Crystal  Symmetry  System  Functional  Remark  net magnetization [μ_B/atom]
barium manganese chromium oxide Ba2MnCrO6  Fm-3m  at p = 10 GPa  DFT (PBEsol)  -  0.44
strontium manganese chloride SrMnCl4  P2/m  moments aligned in the same direction  rev-vdW-DF2  -  0.83
ytterbium nickel palladium antimonide Yb2NiPdSb2  P-4m2  with the lattice vectors of Yb2PdPtSb2  mBEEF  4f moments left out  0.00
La2Rh4CoBi3 intermetallic  P-4m2  -  HSE06 hybrid DFT  -  0.24
strontium iron ruthenium oxide Sr3FeRuO8  R3m  -  r2SCAN meta-GGA  doubtful  0.15
Co2PdNi6 intermetallic  C2/m  -  HSE06 hybrid DFT  doubtful: the cell isn't fully relaxed  1.06
C10H14FeN4O12  P-1  at p = 4 GPa  mBJ  -  0.10
VRuCoAg intermetallic  Pmmm  -  PBEsol+SOC  doubtful  0.20
magnesium molybdenum indium oxide Mg2MoInO6  R3  -  r2SCAN meta-GGA  -  0.10
FeCoPt4Ni4 intermetallic  P4mm  -  HSE06 hybrid DFT  -  1.10
calcium chromium iodide Ca2CrI6  P-31m  at p = 1 GPa  PBEsol+SOC  -  0.45
iron silver oxide FeAgO4  I-4  -0.8% isotropic strain within the (100) plane  r²SCAN+rVV10  -  0.18
Ta2MnPd9  I4/mmm  I4/mmm order with 56% unlike pairs  DFT (PBEsol)  -  0.41
1T-VTe2  -  -3% isotropic strain within the (0001) plane  LDA+SOC  -  0.12
Fe3GaZn2 intermetallic  P4/mmm  -  HSE06 hybrid DFT  doubtful  1.39
Zr2FeIr2CoAl2  P-4m2  with the lattice vectors of Ti2FeIr2CoAl2  HSE06 hybrid DFT  -  0.12